1. Cl6 Mn1 Rh1 (C2), spins up-up-down: HSE net moment 0.17 μB per atom
2. Co4 Cr3 Fe1 (Pmm2): RPA@r2SCAN energy relative to the Fmm2 order 1.447 meV/atom
3. Hf1 Mo2 Si4 Ti1 (Pmm2), at 6 GPa: GGA-PBEsol volume 14.6 Å³ per atom
4. As4 Ga4 Hg1 S1 (R3m), -1.2% biaxial strain in the (10-10) plane: HSE volume 23.0 Å³ per atom
5. Zn4TaNbO9 (P3c1): MACE-MPA-0 (machine-learned potential) volume 11.5 Å³ per atom
6. Au1 Ba1 O2 (Cmmm): SevenNet-0 (machine-learned potential) (remark: without LO-TO splitting) top optical phonon 526 cm⁻¹
7. Ir6Ge2Si (P-62m): AM05 (remark: doubtful: it includes the strain energy of another functional's geometry) energy of formation -0.11 eV per atom
8. Ir2AgRh3Ni2Al8 (Amm2): GGA-PBEsol density of states within about 0.4 eV of the Fermi level 0.393 states/eV per atom